Computed values

We ran r²SCAN hyperfine tensors on NV⁻ in diamond (ε = (−1.8, −1.8, −1.8)%, [¹³C] = 3.55%) and found that its nuclear memories per centre is 1.36.

When NV⁻ in 3C-SiC, 2.75% ¹³C and 1% ²⁹Si is calculated with r²SCAN hyperfine tensors, the nuclear memories per centre is 0.506.